Calculated properties

hexagonal MgZn5 [P-6m2, No. 187]
functional: r²SCAN+rVV10
electronic density of states near the Fermi level (within about 0.2 eV): 0.227 states/eV per atom

orthorhombic HfTaGe [Ima2, No. 46]
functional: PBEsol
electronic density of states near the Fermi level (within about 0.2 eV): 0.510 states/eV per atom
arithmetic mean of the Voigt and Reuss shear moduli: 110.6 GPa
E_VRH: 274.4 GPa
directionally averaged bare plasma frequency: 3.957 eV
directionally averaged resistivity–mean free path product: 14.53 10⁻¹⁶ Ω m²
Poisson's ratio (Voigt–Reuss–Hill average): 0.241

tetragonal Ti4HfC4 [I4/m, No. 87]
functional: LDA
electronic density of states near the Fermi level (within about 0.2 eV): 0.289 states/eV per atom

PtRh4Ti5 [P4/mmm]
functional: optB88-vdW
electronic density of states near the Fermi level (within about 0.2 eV): 1.226 states/eV per atom

cubic HfRuRhGa [F-43m, No. 216], (001) in-plane biaxial strain of +3%
functional: HSE06
electronic density of states near the Fermi level (within about 0.2 eV): 0.064 states/eV per atom
strain energy: 32.76 meV per atom
mean biaxial stress (tension positive): 11.26 GPa

tetragonal NbMoRhAl [P4mm, No. 99]
functional: HISS+SOC
electronic density of states near the Fermi level (within about 0.2 eV): 0.582 states/eV per atom
mean Fermi speed: 3.622 10⁵ m/s

Zn3PdAg [C2/c], at 5 GPa
functional: r²SCAN+D3(BJ)+SOC
electronic density of states near the Fermi level (within about 0.2 eV): 0.259 states/eV per atom

Sc3GaO [Pm-3m]
functional: PBEsol
electronic density of states near the Fermi level (within about 0.2 eV): 0.577 states/eV per atom
arithmetic mean of the Voigt and Reuss shear moduli: 75.02 GPa
E_VRH: 184.7 GPa
C11: 224.6 GPa
C12: 59.35 GPa
C44: 70.34 GPa

rhombohedral Nb2V2C3 [R3m, No. 160]
functional: MGGAC
electronic density of states near the Fermi level (within about 0.2 eV): 0.524 states/eV per atom

Ti4N3O [Cmmm]
functional: AM05
electronic density of states near the Fermi level (within about 0.2 eV): 0.387 states/eV per atom

rhombohedral BaHfBi2 [R-3m, No. 166], (0001) in-plane biaxial strain of +1%
functional: PBEsol
electronic density of states near the Fermi level (within about 0.2 eV): 0.249 states/eV per atom
mean Fermi speed: 5.701 10⁵ m/s
strain energy: 1.293 meV per atom
mean biaxial stress (tension positive): 0.596 GPa

rhombohedral manganese disulphide [R-3m, No. 166], (0001) in-plane biaxial strain of +1.2%
functional: N12
electronic density of states near the Fermi level (within about 0.2 eV): 0.326 states/eV per atom
mean Fermi speed: 1.850 10⁵ m/s
spin polarization P close to the Fermi level: -26.54 %
largest atomic spin magnetic moment: 2.808 Bohr magnetons
expt.: unstrained MnS2 (Pa-3): ordered moment = 5 μB (for Mn, 4.2 K)

orthorhombic scandium monosilicide [Cmcm, No. 63], lattice parameters set to YSi values
functional: r²SCAN+rVV10+SOC
electronic density of states near the Fermi level (within about 0.2 eV): 0.560 states/eV per atom
mean Fermi speed: 4.070 10⁵ m/s

orthorhombic TaPd2 [Immm, No. 71]
functional: HSE06
electronic density of states near the Fermi level (within about 0.2 eV): 0.455 states/eV per atom
mean Fermi speed: 6.085 10⁵ m/s

Hf2NbZn [P4/mmm]
functional: HISS
remark: doubtful: it relaxed to a cell whose proportions differ from the given one's by over 8%
electronic density of states near the Fermi level (within about 0.2 eV): 0.762 states/eV per atom
mean Fermi speed: 4.769 10⁵ m/s

rhombohedral BaSrPdGa [R3m, No. 160], pressure: 2 GPa
functional: PBEsol
electronic density of states near the Fermi level (within about 0.2 eV): 0.976 states/eV per atom
mean Fermi speed: 3.151 10⁵ m/s

hexagonal Zr2Se [P63/mmc, No. 194], (11-20) in-plane biaxial strain of +1.5%
functional: PBEsol
electronic density of states near the Fermi level (within about 0.2 eV): 0.558 states/eV per atom
strain energy: 6.431 meV per atom
mean biaxial stress (tension positive): 3.189 GPa

trigonal MnNi3Ga2 [P-3m1, No. 164], (0001) in-plane biaxial strain of -0.75%
functional: MS-PBEl
electronic density of states near the Fermi level (within about 0.2 eV): 0.588 states/eV per atom
spin polarization P close to the Fermi level: -24.70 %
largest atomic spin magnetic moment: 3.677 Bohr magnetons

cubic La7In [Fm-3m, No. 225]
functional: MS0
electronic density of states near the Fermi level (within about 0.2 eV): 1.250 states/eV per atom

Ag2Rh5 [I4/mmm], +2% uniaxial strain along [001]
functional: r²SCAN+D3(BJ)-ATM
electronic density of states near the Fermi level (within about 0.2 eV): 1.107 states/eV per atom
strain energy: 3.261 meV per atom
tension-positive uniaxial stress: 3.565 GPa

hexagonal Sc3In
functional: PBEsol
electronic density of states near the Fermi level (within about 0.2 eV): 1.922 states/eV per atom

YSi2 [P6/mmm]
functional: optB88-vdW
electronic density of states near the Fermi level (within about 0.2 eV): 0.592 states/eV per atom
mean Fermi speed: 6.883 10⁵ m/s

tetragonal Ni4BP [P4/mmm, No. 123]
functional: HSEsol
electronic density of states near the Fermi level (within about 0.2 eV): 0.314 states/eV per atom

orthorhombic RuTi3CN [Amm2, No. 38], lattice parameters set to HfTi3CN values
functional: HISS
electronic density of states near the Fermi level (within about 0.2 eV): 0.401 states/eV per atom

monoclinic Au3Ag2 [C2/m, No. 12], pressure: 8 GPa
functional: rVV10
electronic density of states near the Fermi level (within about 0.2 eV): 0.259 states/eV per atom

hexagonal Ag3Zn [P63/mmc, No. 194]
functional: optPBE-vdW
electronic density of states near the Fermi level (within about 0.2 eV): 0.261 states/eV per atom

trigonal TiMo2Se6 [P3m1, No. 156], -1.5% biaxial strain parallel to (0001), zero out-of-plane strain
functional: GFN1-xTB (tight binding)
remark: doubtful: it relaxed to a cell whose proportions differ from the given one's by over 8%
electronic density of states near the Fermi level (within about 0.2 eV): 0.484 states/eV per atom
strain energy: 4.086 meV per atom
mean biaxial stress (tension positive): -2.371 GPa

ZrAu4 [I4/m], on the lattice of TiAu4
functional: r²SCAN+rVV10
electronic density of states near the Fermi level (within about 0.2 eV): 0.350 states/eV per atom

trigonal Ag2Ga3 [P-3m1, No. 164]
functional: PBEsol
electronic density of states near the Fermi level (within about 0.2 eV): 0.401 states/eV per atom

trigonal copper gallium selenide [P3m1, No. 156]
functional: LDA
electronic density of states near the Fermi level (within about 0.2 eV): 0.193 states/eV per atom

rhombohedral BaSrF2 [R-3m, No. 166]
functional: r²SCAN+SOC
electronic density of states near the Fermi level (within about 0.2 eV): 0.246 states/eV per atom
mean Fermi speed: 2.703 10⁵ m/s

Y2CdCu3 [P4mm]
functional: PBEsol
electronic density of states near the Fermi level (within about 0.2 eV): 0.337 states/eV per atom
arithmetic mean of the Voigt and Reuss shear moduli: 30.86 GPa
E_VRH: 82.57 GPa
C11: 114.8 GPa
C12: 59.58 GPa
C13: 77.33 GPa